Calculated properties

Crystal; Symmetry; Case; Theory; Result
PbSi4C; Imm2, no. 44; uniaxial ε_[010] = -3.6%, ε⊥ = 0; DFT-PBEsol; lowest optical-branch frequency at the BZ center (negative for an imaginary mode) 50.79 cm^-1
LaAgMgCa; F-43m, no. 216; -; SOGGA; lowest optical-branch frequency at the BZ center (negative for an imaginary mode) 72.28 cm^-1
Ag2HgGeS3Te; Cm; +3% biaxial strain in the (001) plane; optPBE-vdW; lowest optical-branch frequency at the BZ center (negative for an imaginary mode) 10.80 cm^-1
B2 AlPd; -; under biaxial strain of +2.4% in the (001) plane; PET-MAD-S 1.6 (machine-learned potential); lowest optical-branch frequency at the BZ center (negative for an imaginary mode) 224.2 cm^-1
Al2MoNaF6; Fm-3m, no. 225; lattice parameters set to NaMoTl2F6 values; hybrid DFT (HSE06); lowest optical-branch frequency at the BZ center (negative for an imaginary mode) -133.3 cm^-1
Ag2SrBaS2Se; Cm, no. 8; external pressure of 3 GPa; DFT (r2SCAN); "lowest optical-branch frequency at the BZ center (negative for an imaginary mode) 58.06 cm^-1; mean high-frequency relative permittivity 6.359; static refractive index n(0) averaged over directions 2.522"
Sr3TiAl2O9; P-3m1; -; DFT (r2SCAN); lowest optical-branch frequency at the BZ center (negative for an imaginary mode) 132.1 cm^-1
Cr2ZrSiC4; P3m1, no. 156; lattice parameters set to TiCr2SiC4 values; DFT (r2SCAN); lowest optical-branch frequency at the BZ center (negative for an imaginary mode) 83.77 cm^-1